Calculated properties

HSE06 on r2SCAN geometries gives an O atom (bonded to 2 In and 1 Ga; 2.83 Å from the defect) at interstitial H (charge +1; as a hydroxyl; nearest metals In at 2.7 Å, In at 2.7 Å, In at 2.8 Å, Ga at 3.1 Å and In at 3.5 Å) in amorphous In-Ga-O with In:Ga = 3:1 (remark: such values missed their lab check; a learned potential made the glass) an oxygen-17 quadrupolar coupling C_Q of 4.36 MHz. HSE06 on r2SCAN geometries predicts that an O atom (bonded to 1 In, 1 Ga and 1 Zn; 2.82 Å from the defect) at an O vacancy (charge +2; the missing O was bonded to 1 In and 2 Ga; nearest metals Ga at 2.6 Å, In at 2.6 Å, Ga at 2.8 Å, Ga at 3.0 Å and Ga at 3.2 Å) in a-In–Ga–Zn–O with cation ratio In:Ga:Zn = 1:4:1 (remark: such values missed their lab check; a learned potential made the glass) has an oxygen-17 quadrupolar coupling C_Q of 6.44 MHz. LAK on r2SCAN geometries gives an O atom (bonded to 3 In and 1 Ga at 1.89 to 2.36 Å) in amorphous In-Ga-O with In:Ga = 2:1 (defect-free, quenched sample 8) (remark: such values missed their lab check; a learned potential made the glass) an oxygen-17 quadrupolar coupling C_Q of -2.38 MHz. LAK on r2SCAN geometries predicts that an O atom (bonded to 1 Ga and 3 Zn at 1.84 to 2.35 Å) in a-In–Ga–Zn–O with cation ratio In:Ga:Zn = 1:3:6 (defect-free, quenched sample 5) (remark: such values missed their lab check; a learned potential made the glass; the sign means little, as η is near 1) has an oxygen-17 quadrupolar coupling C_Q of -2.51 MHz. LAK on r2SCAN geometries predicts that an O atom (bonded to 3 In and 1 Zn; 3.59 Å from the defect) at an O vacancy (charge +2; the missing O was bonded to 1 In, 1 Ga and 2 Zn; nearest metals In at 2.2 Å, Zn at 2.3 Å, Ga at 2.5 Å, Zn at 2.6 Å and In at 3.6 Å) in a-In–Ga–Zn–O with cation ratio In:Ga:Zn = 3:2:1 (remark: such values missed their lab check; a learned potential made the glass; includes a lasting rearrangement of the glass) has an oxygen-17 quadrupolar coupling C_Q of 2.45 MHz. r2SCAN predicts that an O atom (bonded to 3 In; 2.93 Å from the defect) at an O vacancy with one H 2.6 Å away (charge -1; as H on metal; the missing O was bonded to 3 In; the metals nearest to the vacant site are In at 1.7 Å, In at 1.8 Å, In at 2.3 Å, In at 3.1 Å and Ga at 3.4 Å) in a-In–Ga–Zn–O with cation ratio In:Ga:Zn = 2:1:1 (remark: such values missed their lab check; a learned potential made the glass; it may ionize in a larger cell; metals trap two of the electrons, and in HSE06 such forms are almost never as stable as charge +1) has an oxygen-17 quadrupolar coupling C_Q of 4.14 MHz and a quadrupole asymmetry parameter η of 0.33. HSE06 on r2SCAN geometries gives an O atom (bonded to 3 In; 2.91 Å from the defect) at an O vacancy (charge +2; the missing O was bonded to 2 In and 2 Zn; nearest metals Zn at 2.1 Å, In at 2.2 Å, In at 2.6 Å, Zn at 2.8 Å and Zn at 3.1 Å) in a-In–Ga–Zn–O with cation ratio In:Ga:Zn = 5:1:6 (remark: such values missed their lab check; a learned potential made the glass) an oxygen-17 quadrupolar coupling C_Q of 5.74 MHz. LAK on r2SCAN geometries predicts that an O atom (bonded to 3 In and 1 Zn at 1.95 to 2.32 Å) in amorphous In-Zn-O with In:Zn = 1:1 (defect-free, quenched sample 5) (remark: such values missed their lab check; a learned potential made the glass) has an oxygen-17 quadrupolar coupling C_Q of 2.79 MHz. r2SCAN with semicore states predicts that an O atom (bonded to 1 In and 2 Ga at 1.84 to 2.07 Å) in amorphous In-Ga-O with In:Ga = 1:1 (defect-free, quenched sample 8) (remark: such values missed their lab check; a learned potential made the glass) has an oxygen-17 quadrupolar coupling C_Q of 6.02 MHz. r2SCAN predicts that an O atom (bonded to 1 Ga and 2 Zn; 3.74 Å from the defect) at interstitial H (charge -1; as a hydroxyl; nearest metals Ga at 2.4 Å, Zn at 2.4 Å, Zn at 2.8 Å, Zn at 3.0 Å and Zn at 3.1 Å) in amorphous Ga-Zn-O with Ga:Zn = 1:5 (remark: such values missed their lab check; a learned potential made the glass; metals trap two of the electrons, and in HSE06 such forms are almost never as stable as charge +1; includes a lasting rearrangement of the glass) has an oxygen-17 quadrupolar coupling C_Q of 5.45 MHz and a quadrupole asymmetry parameter η of 0.63. r2SCAN with semicore states gives an O atom (bonded to 4 In at 2.07 to 2.41 Å) in amorphous In-Zn-O with In:Zn = 5:1 (defect-free, quenched sample 5) (remark: such values missed their lab check; a learned potential made the glass; the sign means little, as η is near 1) an oxygen-17 quadrupolar coupling C_Q of 2.69 MHz. LAK on r2SCAN geometries gives an O atom (bonded to 3 In and 1 Ga; 3.16 Å from the defect) at an O vacancy holding one H (charge +1; as H on metal; the missing O was bonded to 2 Ga; nearest metals Ga at 1.8 Å, Ga at 2.0 Å, Ga at 2.7 Å, In at 3.3 Å and In at 3.6 Å) in amorphous In-Ga-O with In:Ga = 1:2 (remark: such values missed their lab check; a learned potential made the glass) an oxygen-17 quadrupolar coupling C_Q of 1.30 MHz.